Formula & Space group & System & Functional & Result \\
\hline
YAl₃N₄ & Cm, no. 8 & manganese replacing aluminum & the study of a defect (r2SCAN, against HSE06's band edges) & energy of formation of the defect with the Fermi energy at the gap centre, in the growth limit that favours it 0.43 eV \\
La₂AgCuW₄O₁₆ & P1, no. 1 & - & DFT-HSE06 & calculated band gap Eg 2.99 eV \\
orthorhombic perovskite CaVO₃(121) slab & - & - & DFT-r2SCAN & surface energy per unit area 1.09 J/m² \\
HfSnSe & P4/nmm & - & DFT-r2SCAN & incompressibility 104 GPa \\